Calculated properties

Calculations on a neutral Pd vacancy (site 5 of 5) in Pd14AuBi [P4/mmm] (32-atom cell) with r²SCAN+SOC yield a density of states within about 0.4 eV of the Fermi level of 1.268 states/eV per atom. With r²SCAN, we obtain for a Ta-on-vanadium substitution (Ta_V) in NaZr₂VF₁₁ [C2/m] (1 in 4) a net spin moment of the cell of 6 μB and a largest spin moment on one atom of 2.402 μB.